First-principles data

crystal  space group  system  method  remark  result  measured
Ni27Cu5Ge31B2  Pm  -  DFT-r2SCAN  -  formation enthalpy -0.2 eV/atom  -
PbSn3Mo4O16  Pm  -  DFT-r2SCAN  -  formation enthalpy -1.9 eV/atom  -
IrTe2  P-3m1  -  rev-vdW-DF2  -  volumetric mass density 10.08 g cm⁻³; E_compound − E_competing phases 25 meV/atom; DOS at the Fermi level 0.61 per eV per atom  density 10.3 g/cm³ (X-ray density)
Rb4NaVWO4F8  Pmm2  (101)-oriented surface  r2SCAN+rVV10  perhaps lowered by a distortion  surface energy γ 0.4 J/m^2  -
TlLa4AlTiTa4O20  P-1  (001)-oriented surface  DFT-r2SCAN  -  surface energy γ 0.1 J/m^2  -
GeSi11C12  P3m1  -  DFT-HSE06  -  calculated E_g 2.2 eV  -
TiZnGa2  Pmma  (210)-oriented surface  DFT-r2SCAN  -  surface energy γ 1.2 J/m^2  -
Ca3Mg5F16  C2/c  -  r2SCAN+rVV10  -  volume 12 Å3/atom  -
NbMnCo  Imma  (110) surface  DFT-r2SCAN  -  surface energy γ 2.5 J/m^2  -
ScSeS  P-1  -  DFT-HSE06  -  calculated direct band gap 1.99 eV; calculated energy gap including spin-orbit interaction 1.93 eV  -
RuTe7S4O28  P1  -  r2SCAN+rVV10  -  volume 14 Å3/atom  -
SiC4H12  I-43m  -  DFT-r2SCAN  -  formation enthalpy -0.2 eV/atom  -
KAg11Hg6Ge6S24  P1  no spin  r2SCANh  -  calculated E_g 1.7 eV  -
SrZn15S16  P3m1  -  r2SCANh  -  formation enthalpy -1.1 eV/atom  -
Fe9O10  P-1  (10-3)-oriented surface  r2SCAN+U  -  adsorption energy of atomic hydrogen on a surface anion -0.63 eV  -
Hf6AgHg  Pm-3  -  r2SCAN+rVV10  -  volume 20 Å3/atom  -
LiNi4Co4Ga3O16  C2  -  DFT-r2SCAN  -  volumetric mass density 5.90 g cm⁻³; cohesive energy (E_coh) 4.86 eV/atom  -
cation-ordered rock salt Li3NbO4  -  -  DFT-r2SCAN  -  shear modulus μ 65 GPa; E-modulus 161 GPa  -
TmWN3  C2/c  -  DFT-HSE06  4f levels left out  calculated E_g 3.2 eV  -
Ba2TiSnO6  Fm-3m  -  DFT-r2SCAN  -  shear modulus μ 108 GPa; E-modulus 267 GPa  -
NaLa3Ga4  Pmmn  -  r2SCAN+rVV10  -  K_0 36 GPa  -
Pt33Te31  R3m  -  r2SCAN+rVV10  -  volumetric mass density 11.99 g cm⁻³; E_compound − E_competing phases 29 meV/atom; cohesive energy (E_coh) 4.70 eV/atom; DOS at the Fermi level 0.45 per eV per atom  -
Cu17AlP9  I-4m2  -  DFT-r2SCAN  -  K_0 121 GPa  -
BaTi6O12  R-3  -  DFT-r2SCAN  -  volumetric mass density 4.60 g cm⁻³; E_compound − E_competing phases 35 meV/atom; cohesive energy (E_coh) 6.69 eV/atom; DOS at the Fermi level 0.30 per eV per atom  -